Computed values

| Formula | Symmetry | Case | Method | Remark | Energy of substitution [eV] |
|---|---|---|---|---|---|
| cubic ordered ZnS0.25Se0.75 | No. 215 | point defect Cl_S, substituted fraction x = 1/4 | PET-OMat-S (machine-learned potential) | - | 0.43 |
| monoclinic Al4Co2CuRu | No. 12 | point defect Mn_Co, substituted fraction x = 1/8 | HSE | - | 2.11 |
| Hf3SnO8 | P2 | Bi substituting for Hf (site 1 of 3), 1 in 6 | HSE | doubtful: it includes the strain energy of another functional's geometry | 8.98 |
| MgYRh | P31m | Hf substituting for Y, 1 in 9 | LDA | doubtful: it includes the strain energy of another functional's geometry | 0.59 |
| orthorhombic CaCu3O4 | No. 65 | point defect Ba_Ca, substituted fraction x = 1/4 | HSE | doubtful: it includes the strain energy of another functional's geometry | 0.54 |
| monoclinic Al2Ga2NP3 | No. 6 | point defect Cd_Al (site 1 of 4), substituted fraction x = 1/8 | r²SCAN+SOC | - | 2.46 |
| tetragonal MnS4Sc2 | No. 141 | point defect Y_Sc, substituted fraction x = 1/8 | HSE | not the ground state; doubtful: it includes the strain energy of another functional's geometry | -0.27 |
| SnGe3Si | Cm | P substituting for Ge (site 1 of 6), 1 in 18 | GGA-PBEsol | doubtful | 0.35 |
| NbVSb4 | Cm | Ti substituting for Nb, 1 in 6 | GGA-PBEsol | - | -0.28 |
| trigonal niobium monosulfide (NbS) | No. 156 | point defect Mn_Nb, substituted fraction x = 1/18 | r²SCAN | - | 0.37 |
| tetragonal Al6NiRu5 | No. 123 | point defect Mn_Ru (site 3 of 3), substituted fraction x = 1/20 | PET-OMat-S (machine-learned potential) | - | 0.50 |
| CuInO3 | R3m | F substituting for O (site 3 of 3), 1 in 21 | r²SCAN+D3(BJ) | doubtful: it includes the strain energy of another functional's geometry | -1.34 |
| InSiTe3 | P-31m | Ca substituting for In, 1 in 6 | r²SCAN+rVV10 | - | -1.93 |
| triclinic Hg2S3Se3Zn4 | No. 1 | point defect Mg_Zn (site 2 of 4), substituted fraction x = 1/8 | GGA-PBEsol | - | -1.19 |
| hexagonal NiYZn4 | No. 187 | point defect Cd_Zn (6-fold site), substituted fraction x = 1/24 | PET-OMAD-S (machine-learned potential) | - | 0.51 |
| tetragonal CdCu2GeTe4 | No. 121 | point defect Ti_Cu, substituted fraction x = 1/8 | r²SCAN | - | -0.11 |